DFT results

* Th3ReC4 [#47], (1 1 2) face: r2SCAN+rVV10 surface energy γ 1.7 J/m^2
* SrZrSe3 [Pnma], (121) surface: r²SCAN surface energy γ 0.6 J/m^2
* LaNd3Ag4Cl16 [#81], (1 0 1) face: r2SCAN+rVV10 surface energy γ 0.4 J/m^2
* Zn2Ti3O8 [P63mc], (0001) surface: r²SCAN (remark: may be polar) surface energy γ 0.9 J/m^2
* sodium cuprate(III) (NaCuO2) [#63], (1 1 0) face: r²SCAN surface energy γ 0.3 J/m^2
* Na2In2Te3 [#12], (1 1 -1) face: r²SCAN surface energy γ 0.3 J/m^2
* MgZn2Be2Te5 [#5], (1 2 -3) face: r²SCAN surface energy γ 0.3 J/m^2
* (CO2)(TeF6)2 [#12], (1 7 -1) face: r2SCAN+rVV10 surface energy γ 0.1 J/m^2
* ordered Ge0.25Si0.75 [#164], (10-10) face: r2SCAN+rVV10 surface energy γ 1.3 J/m^2
* Fe2CoRhPd [I4mm], (001) surface: r²SCAN surface energy γ 1.7 J/m^2
* SrCaAlTaO6 [#82], (1 1 0) face: r²SCAN surface energy γ 1.4 J/m^2
* Ga2(NH2)F5 [#5], (2 0 -1) face: r²SCAN surface energy γ 0.6 J/m^2
* ScCuGe [#189], (11-21) face: r²SCAN surface energy γ 1.5 J/m^2
* Ga2SiSe [#122], (1 0 1) face: r²SCAN (remark: may be polar) surface energy γ 0.8 J/m^2
* Hf3Ti3Ru8Sn2 [#221], (1 1 0) face: r2SCAN+rVV10 surface energy γ 2.6 J/m^2
* SrTiN2 [P4/nmm], (001) surface: r²SCAN surface energy γ 0.8 J/m^2
* Sr3Zr2O6 [#36], (1 0 0) face: r²SCAN surface energy γ 0.9 J/m^2
* ZnAu2GeO4 [#122], (1 1 2) face: r²SCAN surface energy γ 0.8 J/m^2
* Y4RhSe3 [#63], (1 0 0) face: r²SCAN surface energy γ 0.8 J/m^2
* barium fluoride (BaF2) [#189], (10-12) face: r²SCAN surface energy γ 0.6 J/m^2 [observed: BaF2 (phase not stated): surface energy 0.28 J/m² (78 K)]
* In18WN20 [Pmn21], (120) surface: r²SCAN surface energy γ 1.4 J/m^2
* Sr2Ca7N6 [#8], (0 1 0) face: r²SCAN surface energy γ 1.0 J/m^2
* Zr6Ni7Sn6 [#21], (1 3 0) face: r²SCAN surface energy γ 1.9 J/m^2
* MgAs2O6 [P-31m], (10-12) surface: r²SCAN surface energy γ 0.9 J/m^2